Computed values

DFT-r2SCAN run on lutetium palladium silicide (LuPd2Si2) [I4/mmm, tetragonal] finished: calculated density = 8.93 g/cc, energy relative to competing phases = -53 meV atom⁻¹, cohesive energy of the solid = 5.28 eV per atom, total DOS at the Fermi energy = 0.42 per eV per atom
DFT-r2SCAN run on LuAl2GeSi [P3m1] finished: calculated density = 5.59 g/cc, energy relative to competing phases = 12 meV atom⁻¹, cohesive energy of the solid = 4.39 eV per atom, total DOS at the Fermi energy = 0.27 per eV per atom
DFT-PBE run on Ti-Ta-Al compound Ti2TaAl [Fm-3m, cubic] finished: calculated density = 7.48 g/cc, energy relative to competing phases = 75 meV atom⁻¹, cohesive energy of the solid = 5.71 eV per atom, total DOS at the Fermi energy = 1.02 per eV per atom
DFT-r2SCAN run on Th-Bi compound Th2Bi [I4/mcm, tetragonal] finished: calculated density = 11.49 g/cc, cohesive energy of the solid = 5.18 eV per atom, total DOS at the Fermi energy = 0.689 per eV per atom
DFT-r2SCAN run on ScNb3O6 [Cm] finished: calculated density = 5.68 g/cc, cohesive energy of the solid = 6.77 eV per atom
DFT-r2SCAN run on vanadium rhenium oxide (VReO6) [P1, triclinic] finished: calculated density = 5.59 g/cc, energy relative to competing phases = 21 meV atom⁻¹, cohesive energy of the solid = 5.64 eV per atom
DFT-r2SCAN run on lithium zinc oxide (Li2ZnO2) [P4_2/nmc, tetragonal] finished: calculated density = 3.85 g/cc, energy relative to competing phases = 43 meV atom⁻¹, cohesive energy of the solid = 3.88 eV per atom
DFT-r2SCAN run on La-Ni-Sn compound LaNiSn [Pnma, orthorhombic] finished: calculated density = 7.81 g/cc, energy relative to competing phases = 3 meV atom⁻¹, cohesive energy of the solid = 4.60 eV per atom, total DOS at the Fermi energy = 0.68 per eV per atom
DFT-r2SCAN run on Li-Ba-In compound LiBaIn3 [I-4m2, tetragonal] finished: calculated density = 5.61 g/cc, energy relative to competing phases = 27 meV atom⁻¹, cohesive energy of the solid = 2.68 eV per atom, total DOS at the Fermi energy = 0.41 per eV per atom
DFT-r2SCAN run on rubidium hexafluoroplumbate (Rb2PbF6) [P-3m1, trigonal] finished: calculated density = 5.20 g/cc, energy relative to competing phases = -56 meV atom⁻¹, cohesive energy of the solid = 3.70 eV per atom
DFT-r2SCAN run on Ca3C3O [P4/mmm, tetragonal] finished: calculated density = 2.81 g/cc, cohesive energy of the solid = 5.60 eV per atom
DFT-r2SCAN run on potassium lithium phosphide (KLi2P2) [I4/mmm, tetragonal] finished: calculated density = 1.96 g/cc, energy relative to competing phases = 85 meV atom⁻¹, cohesive energy of the solid = 2.77 eV per atom, total DOS at the Fermi energy = 0.40 per eV per atom
DFT-r2SCAN run on Ba-Ag-Pb compound BaAgPb [P-6m2, hexagonal] finished: calculated density = 7.80 g/cc, energy relative to competing phases = 25 meV atom⁻¹, cohesive energy of the solid = 3.08 eV per atom, total DOS at the Fermi energy = 0.34 per eV per atom
DFT-r2SCAN run on SmSF [P4/nmm, tetragonal] finished: calculated density = 6.47 g/cc, energy relative to competing phases = -47 meV atom⁻¹ [observed: density = 6.49 g/cm³ (tetragonal PbFCl type, X-ray density)]
DFT-r2SCAN run on cadmium titanium oxide (CdTiO3) [R3c, rhombohedral] finished: calculated density = 6.12 g/cc, cohesive energy of the solid = 5.37 eV per atom [observed: CdTiO3 (perovskite, Pnma): density = 6.32 g/cm³]
r2SCAN+rVV10 run on cesium platinum hydride (Cs4PtH4) [Pmmm, orthorhombic] finished: calculated density = 3.07 g/cc, cohesive energy of the solid = 2.41 eV per atom
DFT-r2SCAN run on Hg2GeS4 [I-4, tetragonal] finished: calculated density = 5.95 g/cc, energy relative to competing phases = 12 meV atom⁻¹, cohesive energy of the solid = 2.67 eV per atom
DFT-r2SCAN run on lithium palladium copper silicide (Li5PdCuSi2) [P3m1, trigonal] finished: calculated density = 3.50 g/cc, cohesive energy of the solid = 3.17 eV per atom, total DOS at the Fermi energy = 0.34 per eV per atom
r2SCAN+rVV10 run on Ba2Pd [R-3m] finished: calculated density = 4.72 g/cc, energy relative to competing phases = -5 meV atom⁻¹, cohesive energy of the solid = 3.38 eV per atom, total DOS at the Fermi energy = 0.44 per eV per atom
DFT-r2SCAN run on zirconium rhenium telluride (Zr6ReTe2) [P-62m, hexagonal] finished: calculated density = 8.34 g/cc, energy relative to competing phases = 20 meV atom⁻¹, cohesive energy of the solid = 5.69 eV per atom, total DOS at the Fermi energy = 0.92 per eV per atom
r2SCAN+rVV10 run on Tl2GeI4 [Pbam, orthorhombic] finished: calculated density = 6.02 g/cc, cohesive energy of the solid = 2.60 eV per atom
r2SCAN+rVV10 run on Li-Pd compound Li5Pd2 [P4/mbm, tetragonal] finished: calculated density = 3.83 g/cc, energy relative to competing phases = 12 meV atom⁻¹, cohesive energy of the solid = 2.68 eV per atom, total DOS at the Fermi energy = 0.26 per eV per atom
DFT-r2SCAN run on CuGaSi2As4 [I-4, tetragonal] finished: calculated density = 4.83 g/cc, cohesive energy of the solid = 3.65 eV per atom
r2SCAN+rVV10 run on barium silver tin telluride (BaAg2SnTe4) [I222, orthorhombic] finished: calculated density = 6.08 g/cc, energy relative to competing phases = 32 meV atom⁻¹, cohesive energy of the solid = 3.39 eV per atom, total DOS at the Fermi energy = 0.03 per eV per atom